{"formula": "tetragonal AlHg2AgS4", "sg": "#121", "xc": "r²SCAN", "lattice constant a [Å]": 5.837, "lattice constant c [Å]": 11.05}
{"formula": "CoV", "sg": "Pm-3m", "case": "Al substituting for Co, 1 in 16", "xc": "r²SCAN", "lattice constant a [Å]": 2.900, "mean distance from the doped site to its 8 nearest neighbours [Å]": 2.585, "change in volume per atom [%]": 1.125}
{"formula": "spinel Mg2SiO4", "case": "Au(Si), substituted fraction x = 1/8", "xc": "r²SCAN", "lattice constant a [Å]": 8.142, "mean distance from the doped site to its 4 nearest neighbours [Å]": 2.019, "change in volume per atom [%]": 3.010}
{"formula": "tetragonal Al5Y4La", "sg": "#123", "xc": "r²SCAN", "lattice constant a [Å]": 3.646, "lattice constant c [Å]": 18.23, "density [g/cm³]": 4.314, "mean distance to the nearest neighbour [Å]": 3.136, "shortest distance between two atoms [Å]": 3.103}